Q: What does PBEsol on HSE06 geometries give for O_As-Se_As in zinc blende GaAs (charge +1, spin 1/2, about Cs symmetry, nucleus: As with 4 Ga at 2.45 to 2.46 Å, 6.22 Å from the atom with the most spin, mean of 2 alike) (remark: this charge is never the stable one; the isotropic part lacks core polarization; in a test radical the isotropic part was over 25% off the all-electron value)?
A: The isotropic ⁷⁵As hyperfine coupling a is 46.8 MHz and the axial ⁷⁵As hyperfine coupling b (A∥ = a + 2b) is 6.18 MHz.